First-principles data

Formula; Space group; Case; Theory; Remark; Result
hexagonal Ru (ruthenium metal); P6_3/mmc, no. 194; isolated [10-10] wire in vacuum, 0.47 nm in diameter,, 6-atom repeat unit; PBEsol on rescaled r²SCAN geometries; -; density of states at the Fermi level 1.51 states/(eV atom)
interstitial O2 molecule in 3:1:2 amorphous In-Ga-Zn oxide (ratio In:Ga:Zn); -; at a void-edge site hosting molecular O2 (S = 1) at q = 0, neither O coordinated to a metal, EF = EC, O2 gas reference; HSE06 (relaxed in HSE06); "a learned potential made the glass; not checked against measurements, and a related check on crystals missed; without dispersion; one site in one model; includes a lasting rearrangement of the glass"; formation energy (charge -2) -0.40 eV
the reaction Co(tmeda)Cl2* → Co(tmeda)Cl* + Cl* on Co/Si-terminated CoSi(100); -; tmeda: tetramethylethylenediamine; r²SCAN+rVV10//rev-vdW-DF2; "the same calculation in rev-vdW-DF2 missed its lab check; the slab's lower magnetic state isn't used; the top lies below the separated reactants or products"; energy of the transition state relative to the gas-phase reactant -3.00 eV
InGaZnO4; P2/m; Be migration by the interstitial mechanism, with its cations ordered, path: the lowest for long-range travel along one line, charge +2; PBEsol; "a rival form or path lies close; not checked against measurements"; "migration volume (positive if pressure raises the barrier) 2.5 Å³; slope of the migration barrier with tensile biaxial strain in the (001) plane -127 meV/%; slope of the migration barrier with tensile strain under uniaxial stress along [100] -43 meV/%"
PF3 adsorbate on Mo(110); -; -; r²SCAN+rVV10//rev-vdW-DF2; the same calculation in rev-vdW-DF2 missed its lab check; "adsorption energy (negative if bound) -1.88 eV; formation energy (against HF(g), PH3(g) and H2(g)) -3.28 eV"
the gas-phase reaction YCp2(OH) → YCp2 + OH; -; -; PBE0-D3(BJ); not checked against measurements; "bond dissociation enthalpy at 298 K 511.5 kJ/mol; reaction entropy at 298 K and 1 bar 137 J/(mol K)"
monoclinic HfO2; P21/c; Os on Hf's site, net spin 1 μB at charge +3 and 2 μB at charge +2; r²SCAN; -; "mass-weighted displacement ΔQ between the charge states (+3/+2) 1.90 amu^½ Å; largest displacement of an atom between the charge states (+3/+2) 0.09 Å"
3C-SiC; F-43m; N on C's site next to a vacancy of Si, 3C polytype, charge 0, spin 3/2, about C3v symmetry, nucleus: C with 3 Si at 1.84 Å, with the most spin, mean of 3 alike; r²SCAN on HSE06 geometries; "a state with opposed spins is lower; not HSE06's ground state"; net spin on the atom (in its Voronoi cell) 0.755 electrons
aqueous reaction of HF2⁻ and NH4⁺ with Si(NHSiH3)2F-NHSiH3 (a model cluster for Si3N4) that breaks the Si–N bond; -; 3 extra explicit H2O, [preassociated etchant] = 1 M, associative mechanism; PBE0-D3(BJ)/SMD//B3LYP-D4; "this method missed its lab check; ωB97M-V's Si-N barriers are far below those from measured etch rates"; "Gibbs energy barrier at 25 °C (largest rise from the reactants or any minimum reached first) 50.8 kJ/mol; log10 of the Eyring rate per bond in s⁻¹ (25 °C, 1 mol/L of preassociated etchant) 3.9"
zinc blende AlN with Mg on 25% of the cation sites and Si on 25% of the cation sites; -; stress-free, one quasi-random Al24Mg12Si12N48 cell; HSE06 on r²SCAN+rVV10 geometries; this method missed its lab check; calculated band gap (counting any defect levels) 3.3 eV
cyclo[CCCH2CH2CCCH2CH]* + * → cyclo[CCCH2CHCCCHCH2]* + H* over Rh(211); -; -; harmonic transition-state theory on r²SCAN+rVV10//rev-vdW-DF2; "the same calculation in rev-vdW-DF2 missed its lab check on barriers; the slab's lower magnetic state isn't used"; "log10 of the forward rate constant in s⁻¹ (200 °C) 7.0; log10 of the forward rate constant in s⁻¹ (300 °C) 8.0; log10 of the forward rate constant in s⁻¹ (400 °C) 8.8; log10 of the backward rate constant in s⁻¹ (300 °C, per site at unit coverages) 5.8"
a single Au adatom on bare TaC(100); -; unreacted with the surface; RPBE; the same calculation in r2SCAN+rVV10 missed its lab check; binding energy against the free atom (positive if bound) 2.07 eV
amorphous Al2O3 with 7.2 OH per nm²; -; "reaction [C3H7O]* + MoO2Cl2 → Cl* + [C3H7O]MoO2Cl at a full inhibitor layer of isopropanol (bound by iPrOH + OH* → C3H7O* + H2O; 3.6 per nm²), less one molecule per cell,, 1.11 nm² cell, gas at 10 Pa"; transition-state theory on rev-vdW-DF2//r²SCAN+rVV10; "not checked against measurements; an unconfirmed saddle; one patch of a glass that a learned potential made; the slab has a lower form; with estimated vibrations"; "log10 of the net rate per site in s⁻¹, ignoring competing reactions (250 °C) 1.4; log10 of the net rate per site in s⁻¹, ignoring competing reactions (400 °C) 0.9; log10 of the net rate per site in s⁻¹, ignoring competing reactions (550 °C) 0.6"
gaseous SiCl3(OtBu); -; name: (tert-butoxy)trichlorosilane; binary-encounter-Bethe (BEB) theory on Hartree-Fock orbitals with an ωB97M-V threshold; not checked against measurements; "peak total electron-impact ionization cross section 22.3 Å²; electron energy at the peak of the ionization cross section 77 eV"
h-boron nitride; -; H interstitial (H_i), at the measured lattice, charge 0, spin 1/2, about C3v symmetry, nucleus: N with 3 B at 1.45 Å, 2.0 Å from the atom with the most spin; HSE06; this charge is never the stable one; "isotropic ¹⁴N hyperfine coupling a 14.0 MHz; axial ¹⁴N hyperfine coupling b (A∥ = a + 2b) 4.70 MHz; quadrupole coupling eQVzz/h of ¹⁴N 0.25 MHz; field-gradient asymmetry η 0.00; net spin on the atom (in its Voronoi cell) 0.082 electrons; net s spin on the atom (in its PAW sphere) 0.006 electrons"
vacuum-separated ZrO2 (111) slab containing 5 cation planes and constructed from the non-centrosymmetric orthorhombic structure (space group Pca2_1); -; top and bottom surfaces each with 3 adsorbed NH3 per 46 Å² cell, polar direction c; one-shot HSE06 on r²SCAN+rVV10 orbitals and geometries; "not checked against measurements; includes the effect of the field from its faces' net charge"; "excess energy per surface area (mean of both faces, relative to the crystal and free NH3 at 0 K) 0.486 J/m²; energy relative to the bulk monoclinic (P21/c) phase and free NH3 at 0 K 201.1 meV per cation; energy change from the bare film (per NH3 taken up, negative if favorable) -0.723 eV"
O vacancy in the vicinity of the a-InGaZnO4/a-HfO2 interface; -; 2.0 Å into the amorphous InGaZnO4 from interface 2, total charge +1, reaction: H in the O vacancy → the vacancy + H on a nearby anion; r²SCAN + harmonic transition-state theory; "one path at one site in one model; only H's modes are counted; no tunnelling; not checked against measurements"; "kinetic isotope effect on the reverse rate, hydrogen over deuterium (at 125 °C) 5.4; kinetic isotope effect on the reverse rate, hydrogen over deuterium (at 400 °C) 2.7"
α-quartz SiO2(10-10) with 7.6 vicinal silanols per nm²; -; etch step (*O)3Si(OH) + HF(g) + HF(g) → (*O)3SiF + HF(g) + H2O(g) (HF replacing OH, with a second HF as the proton's relay), 1.31 nm² cell; transition-state theory on r²SCAN+rVV10; "this method missed its lab check on barriers; the products lie above the transition state"; "log10 of the rate constant of crossing the barrier in s⁻¹ (from the adsorbed state, 25 °C) -4.7; log10 of the rate constant of crossing the barrier in s⁻¹ (from the adsorbed state, 250 °C) 2.4; log10 of the rate constant of crossing the barrier in s⁻¹ (from the adsorbed state, 600 °C) 6.2"
tetragonal HfSiO4 (hafnium orthosilicate); I4_1/amd, no. 141; Hf monovacancy (V_Hf), M_tot = 2 μ_B at q = +2, M_tot = 1 μ_B at q = +1, metastable state at q = +1; HSE06; such values missed their lab check; "effective phonon energy (charge +2, along the +2/+1 configuration coordinate) 34 meV; relaxation energy (charge +1, from the geometry of charge +2) 1.27 eV; Huang Rhys factor (charge +1, from the geometry of charge +2) 26; effective phonon energy (charge +1, along the +2/+1 configuration coordinate) 42 meV; emission width at 0 K (electron capture at charge +2) 0.48 eV"
second transition state in the aqueous oxidation of the Si-Si bond of SiH-Si under the dimer of a nine-atom cage cut from Si(100) and capped with H (a cluster model of silicon) by H2O2; -; "3 further explicit waters, etchant at 1 mol/L, multistep oxidation; at this point: Si-O forms, Si-Si breaks, O-O breaks and 2 H transfers"; ωB97M-V/SMD//B3LYP-D4; -; "Si-Si Wiberg bond order (bond to the leaving group) 0.70; intrinsic atomic orbital charge on the central Si 0.02 e; intrinsic atomic orbital charge on the leaving Si 0.59 e; Si-O Wiberg bond order (forming bond) 0.17"
*SiHOH → *OH + *SiH on the Si-terminated (110) facet of Mo3Si; -; -; RPBE//rev-vdW-DF2; not checked against measurements; reaction energy (each species adsorbed separately) 0.28 eV
isolated Co_ad on Cu(100) (biaxial tension, ε = 3%); -; -; RPBE; the same calculation in r2SCAN+rVV10 missed its lab check on metal adatoms; adsorption energy from the free atom (negative if bound) -2.689 eV
Ge–Zr pair (neutral atoms, isolated); -; lowest electronic state found, head-on collision, vs. center-of-mass energy; scalar-relativistic PBE0; not checked against measurements; "distance of closest approach (at 1 eV) 1.860 Å; distance of closest approach (at 3 eV) 1.775 Å; distance of closest approach (at 10 eV) 1.604 Å; distance of closest approach (at 30 eV) 1.373 Å; distance of closest approach (at 100 eV) 1.093 Å; distance of closest approach (at 300 eV) 0.841 Å"
zinc-blende gallium(III) arsenide; -; C–H defect pair (C_As–H_i), charge 0, C3v symmetry, atom: the defect's H, with 1 C as neighbours; r²SCAN; -; "on-site force constant (stiffest axis, with all other atoms held) 27.0 eV/Å²; on-site force constant (middle axis, with all other atoms held) 1.96 eV/Å²; on-site force constant (softest axis, with all other atoms held) 1.96 eV/Å²; harmonic zero-point energy with H less that with D 73 meV"
proton dissociation step [Ti(H3SiO4)(OH)(H2O)4]^2+ <=> [Ti(H3SiO4)(OH)2(H2O)3]^+ + H^+ in water; -; ligand, in any protonation state: silicate; DLPNO-CCSD(T)/CBS//B3LYP-D4 plus ωB97M-V/SMD solvation with no outer waters and a literature proton hydration energy; "the same calculation in ωB97M-V/SMD missed its lab check; the method's mean absolute error on like measurements is 4.4 log units"; pKa at 25 °C -5.0
the aqueous oxidation of the Ge-Si bond of Ge(OSiH3)3-SiH3 (a cluster model of SiGe under its native oxide) by HO2⁻; -; 3 further explicit waters, etchant at 1 mol/L, multistep oxidation; LC-ωPBE-D3(BJ)/SMD//B3LYP-D4; this method missed its lab check; "Gibbs energy of the reactant complex relative to the separated reactants (25 °C) 24.5 kJ/mol; Gibbs energy of the first intermediate relative to the separated reactants (adduct, 25 °C) -7.6 kJ/mol; Gibbs energy of the second transition state relative to the separated reactants (Si-O forms and Ge-O breaks, 25 °C) 19.4 kJ/mol; Gibbs energy of the second intermediate relative to the separated reactants (with the bond whole, 25 °C) 10.4 kJ/mol; Gibbs energy of the third intermediate relative to the separated reactants (with the bond broken and nothing in its place, 25 °C) -39.3 kJ/mol; Gibbs energy of the fourth transition state relative to the separated reactants (Ge-O forms and O-O breaks, 25 °C) 26.9 kJ/mol"
aqueous-phase conversion of [Sr(H2PO4)(H2O)7]⁺ to [Sr(HPO4)(H2O)7] with release of H⁺; -; ligand, in any protonation state: phosphate; PBE0-D3(BJ)/SMD//B3LYP-D4 with no outer waters and a literature proton hydration energy; "the same calculation in ωB97M-V/SMD missed its lab check; the method's mean absolute error on like measurements is 4.1 log units"; pKa at 25 °C 8.4
amorphous InGaZnO_x (In/Ga/Zn molar ratio 5/1/6); -; "H atom (neighbours Zn at 1.71 Å (which has 3 O), Zn at 1.85 Å (3 O), Zn at 1.96 Å (4 O); nearest O at 2.57 and 2.59 Å; H at 1.96 Å) at an O vacancy holding two H (charge +1; as two H on metals; the missing O was bonded to 4 Zn; nearest metals Zn at 1.8 Å, Zn at 1.9 Å, Zn at 1.9 Å, Zn at 2.1 Å and Ga at 3.5 Å)"; LAK on r²SCAN geometries; "a learned potential made the glass; the structure isn't a minimum in HSE06; this form is never the stable one in HSE06"; net s spin on the atom (in its PAW sphere) 0.101 electrons
dissociation of SiHF2Cl⁻ into SiF2Cl and H⁻ in the gas phase; -; -; ωB97M-V//ωB97X-D3(BJ); "not checked against measurements; the ion is at best metastable"; dissociation energy at 0 K 3.20 eV
amorphous Ga2O3; -; "O vacancy (charge +1; the missing O was bonded to 3 Ga; nearest metals Ga at 1.8 Å, Ga at 2.1 Å, Ga at 3.0 Å, Ga at 3.2 Å and Ga at 3.3 Å)"; LAK on r²SCAN geometries; "not checked against measurements; a learned potential made the glass; this form is never the stable one in HSE06"; "standard deviation of the whole ESR pattern from In, Ga and H hyperfine splittings 138.9 mT; standard deviation of the whole ESR pattern from In, Ga and H hyperfine splittings (without the nucleus that adds most) 2.4 mT; participation ratio of the spin (as a share of a cell of about 180 atoms) 0.021"
diamond-cubic Ge; Fd-3m; O on Ge's site, at the measured lattice, charge -2, atom: Ge with 1 O at 1.83 Å and 3 Ge at 2.44 to 2.56 Å, 1.8 Å from the defect; HSE06 ΔSCF on r²SCAN geometries; "such values missed their lab check; one k-point can split like atoms by about 0.3 eV; it made Ge-O's shifts about four times too small"; core-level Ge 2p binding-energy shift (relative to the perfect crystal) 0.19 eV
splitting of adsorbed SiBrI3 into adsorbed SiBrI2 and one iodine adatom on the silicon-terminated (10-11) plane of hexagonal MoSi2; -; -; harmonic transition-state theory on RPBE//rev-vdW-DF2; the reactant is unbound in this method, so this means little; "log10 of the forward rate constant in s⁻¹ (200 °C) 6.9; log10 of the forward rate constant in s⁻¹ (300 °C) 8.0; log10 of the forward rate constant in s⁻¹ (400 °C) 8.7"